an unsupported 8-cation-layer HfO₂ (100) slab cleaved from the tetragonal P42/nmc phase (Miller indices based on a 3.6 × 3.6 × 5.2 Å unit cell, each surface carrying 3 extra O in peroxide form per 37 Å² cell) was studied in r2SCAN+rVV10 (remark: not checked against measurements; it may have no barrier to the lower form; only metastable), where its mean bond length of peroxide O bound to 3 cations (at the face with the higher vacuum level) equals 2.19 Å and its mean Bader charge of peroxide O bound to 3 cations (at the face with the higher vacuum level) equals -0.80 e.